Calculated properties

Pm-3m SrTiO3(100) on Cmcm La3TaO7(100), fit 2 was studied in r²SCAN+rVV10, where its work of separation W$_{sep}$ equals 1.70 J m-2, its minimum atom–atom distance between film and substrate equals 1.88 Å and its dipole potential step across the interface equals 3.39 eV.

hexagonal La(0001) on YCu$_5$(0001) was studied in r²SCAN+rVV10, where its work of separation W$_{sep}$ equals 2.69 J m-2, its minimum atom–atom distance between film and substrate equals 2.75 Å and its ΔΦ (film relative to the substrate) equals -1.22 eV.